Simulation summary

[HSE06 on r2SCAN geometries] amorphous InGaZnO4 of low density (4.75 g/cm³), O atom (bonded to 1 In, 1 Ga and 1 Zn; 3.02 Å from the defect) at an O vacancy (charge +2; the missing O was bonded to 1 In and 2 Ga; nearest metals In at 2.5 Å, Ga at 2.6 Å, Ga at 2.8 Å, Zn at 3.3 Å and Zn at 3.3 Å) (remark: such values missed their lab check; a learned potential made the glass): nuclear quadrupole coupling constant C_Q of ¹⁷O = 4.97 MHz
[HSE06 on r2SCAN geometries] amorphous oxide of Ga and Zn in the atomic ratio 1:1, O atom (bonded to 1 Ga and 3 Zn; 3.63 Å from the defect) at interstitial H (charge -1; as a hydroxyl; nearest metals Ga at 2.3 Å, Zn at 2.5 Å, Zn at 2.8 Å, Zn at 2.9 Å and Zn at 3.0 Å) (remark: such values missed their lab check; a learned potential made the glass; metals trap two of the electrons, and in HSE06 such forms are almost never as stable as charge +1; includes a lasting rearrangement of the glass): nuclear quadrupole coupling constant C_Q of ¹⁷O = -1.50 MHz
[r2SCAN] amorphous mixed oxide of indium, gallium and zinc in the atomic proportions 4:1:1, O atom (bonded to 2 In and 1 Ga; 2.91 Å from the defect) at an O vacancy (charge 0; the missing O was bonded to 4 In; nearest metals In at 1.6 Å, In at 2.0 Å, In at 2.2 Å, In at 2.6 Å and Ga at 3.7 Å) (remark: such values missed their lab check; a learned potential made the glass; it may ionize in a larger cell): nuclear quadrupole coupling constant C_Q of ¹⁷O = 5.07 MHz, EFG asymmetry parameter η = 0.03
[r2SCAN] amorphous mixed oxide of indium, gallium and zinc in the atomic proportions 1:1:4, O atom (bonded to 1 In, 1 Ga and 1 Zn; 3.71 Å from the defect) at interstitial H (charge -1; as H on metal; nearest metals Zn at 1.6 Å, Zn at 1.9 Å, Zn at 2.6 Å, Zn at 2.8 Å and Zn at 2.9 Å) (remark: such values missed their lab check; a learned potential made the glass; usually not the lowest form at this charge; includes a lasting rearrangement of the glass): nuclear quadrupole coupling constant C_Q of ¹⁷O = 4.57 MHz, EFG asymmetry parameter η = 0.65